Computed values

compound; space group; system; method; result
MgZn13; Fm-3c; on the lattice of NaZn13; BLYP; density of states within about 0.4 eV of the Fermi level 0.158 states/eV per atom
Zr2TiSiO8; Cmmm; -2% uniaxial strain along [100]; PBE; calculated smallest direct gap 1.671 eV
ordered NaCl0.8Br0.2; R-3m; -1.2% equibiaxial strain in (0001); LDA; "hole mass (harmonic mean over directions) 1.033 m_e; energy relative to the unstrained cell 0.980 meV/atom; mean in-plane stress, positive in tension -0.623 GPa"
SnSi2O6; C222; keeping the TiSi2O6 lattice; HSEsol; calculated smallest direct gap 4.992 eV